crystal  symmetry  case  method  remark  result
*CH<sub>3</sub>C(C)C(CH<sub>2</sub>)CH<sub>3</sub> → *CH<sub>3</sub>C(CH<sub>2</sub>)C(C)CH<sub>2</sub> + *H over Ru(10-15)  -  -  rev-vdW-DF2  -  breaking C-H bond distance at the TS 1.40 Å; imaginary frequency of the transition state (magnitude, rigid slab) 691 1/cm; net Bader charge on the adsorbate in the activated complex -0.82 e; ZPVE correction to the forward barrier height -0.10 eV
amorphous InGaZnO4 with 6.9 OH per nm²  -  C atom (bonded to H and 2 C; one of 3 alike) of intact adsorbed MgCp2, coverage 0.86 per nm²  HSE06 ΔSCF on r2SCAN+rVV10 geometries  not checked against measurements; one small patch, and a learned potential made the glass; the surface is metastable, as it has a lower form; partly dissociated, with a bond stretched by over 18%; a bond of the surface opens  carbon 1s core-electron binding energy shift (ΔCEBE) relative to the C site bonded to H, 2 C and Mg in a free magnesocene molecule -1.27 eV
atomic H adsorbed on Si-terminated C54-TiSi2(111) precovered with 4.4 CH3CH(CH3)O per nm²  -  1.36 nm² cell  rev-vdW-DF2  the surface itself rearranges; the layer has a lower arrangement that the search missed; the search may have missed a lower arrangement of the layer  q<sub>ads</sub> (Bader) -0.65 e; work-function difference between the surface with and without the adsorbate 0.06 eV; wavenumber of the stiffest harmonic adsorbate mode 1461 1/cm
Rh(111) with adsorbed CHCHCHCHCHO  -  -  rev-vdW-DF2  -  d<sub>min</sub>(C–Rh), adsorbate C to surface Rh 2.04 Å; d<sub>min</sub>(O–Rh), adsorbate O to surface Rh 2.16 Å; longest C–C bond in the adsorbed species 1.46 Å; length of the C–O bond in the adsorbed state 1.35 Å
α-cristobalite SiO<sub>2</sub>(101) with a surface Si-H density of 4.9 nm⁻²  -  reaction MoOCl4 → MoOCl4* (with its Mo=O added across a bond of the surface's Si, which opens), slab cell with a surface area of 1.63 nm²  ωB97M-V//r2SCAN+rVV10  r2SCAN+rVV10 missed its lab check on barriers  activation barrier relative to the adsorbed state 1.85 eV; TS energy relative to separated reactants 1.30 eV
gas-phase dissociation SeH(SMe) → SeH + SMe  -  -  r2SCAN-D4//ωB97X-D3(BJ)  not checked against measurements  bond cleavage energy at 0 K 2.31 eV
amorphous InGaZnO_x (In/Ga/Zn molar ratio 3/1/2)  -  O atom (bonded to 3 In and 1 Zn at 1.92 to 2.28 Å), sample 1, generated by quenching, no defect introduced  LAK on r2SCAN geometries  such values missed their lab check; a learned potential made the glass  nuclear quadrupole coupling constant C_Q of ¹⁷O -1.63 MHz
initially bare Ni(111), after adsorbing 19.2 S per nm²  -  removal of one surface atom as Ni(g), 0.62 nm² cell  RPBE//r2SCAN+rVV10  not checked against measurements; a rebuilt layer, which a real surface needn't reach; an upper bound; its electronic state is in doubt  removal energy at the easiest site found, with any ligands taken from the surface 4.46 eV
gas-phase dissociative electron attachment e⁻ + GeMe2(SiH3) → GeMe(SiH3)⁻ + CH3  -  -  B2GP-PLYP-D3(BJ)//ωB97X-D3(BJ)  not checked against measurements  0 K thermochemical threshold energy 0.99 eV
NiSi  Pnma  Co migration by the vacancy mechanism, on Ni's site, paired with a vacancy of Ni, axes b < a < c  RPBE on r2SCAN geometries  -  local magnetic moment on Co in the transition state 0.25 μ_B
F_O in the TaC(001)–m-HfO<sub>2</sub>(001)–TaC(001) capacitor stack  -  d = 2.1 Å from the electrode's outermost plane, interface 1, 2 Hf + 1 Ta coordination, 7.5×10¹³ cm^-2  hybrid DFT (HSE06)  one site in one model; only metastable here; not checked against measurements  E^f at E<sub>F</sub> of the metal electrode, vs. F<sub>2</sub> and O<sub>2</sub> molecules 0.34 eV
an isolated pair of neutral Ne and Ag atoms  -  lowest electronic state found, classical scattering by the repulsive part of the potential, by centre-of-mass energy  scalar-relativistic MP2  not checked against measurements  momentum-transport cross section for collisions at 100 eV 3.31 Å²; momentum-transport cross section for collisions at 300 eV 1.94 Å²; momentum-transport cross section for collisions at 1000 eV 0.961 Å²; momentum-transport cross section for collisions at 3000 eV 0.451 Å²
single Mn adatom on free-standing monolayer h-BN containing a B monovacancy with its 3 edge atoms substituted by O  -  adsorption configuration, supercell of 71 atoms excluding the adatom  HSE06+rVV10 on r2SCAN+rVV10 geometries  -  HOMO energy relative to the vacuum level on the atom's side -3.71 eV; lowest unoccupied eigenvalue aligned to the electrostatic vacuum potential on the atom's side -1.50 eV
the reaction Ir(CO)2* → Ir(CO)* + CO* on Al/Ir-terminated IrAl(110)  -  -  r2SCAN+rVV10//rev-vdW-DF2  the same calculation in rev-vdW-DF2 missed its lab check; an earlier saddle may be higher  transition-state energy relative to the adsorbed reactant 0.54 eV
Hf<sub>0.5</sub>Zr<sub>0.5</sub>O<sub>2</sub> in the tetragonal P42/nmc phase with 37.5% titanium substitution on the cation sublattice  -  zero stress, one Ti<sub>12</sub>Hf<sub>10</sub>Zr<sub>10</sub>O<sub>64</sub> special quasirandom structure (SQS)  HSE06 on r2SCAN+rVV10 geometries  not checked against measurements; the tetragonal cell is distorted, and is tetragonal only on average  theoretical E<sub>gap</sub> (counting any defect levels) 4.5 eV
Ce-doped polar orthorhombic HfO<sub>2</sub> (Pca2₁) with Ce on 6.25% of cation sites  -  zero stress, one Hf<sub>30</sub>Ce<sub>2</sub>O<sub>64</sub> special quasirandom structure (SQS)  r2SCAN+rVV10  -  unit-cell volume per cation site 33.61 Å3; mean anion polar displacement (fluorite reference) 0.280 Å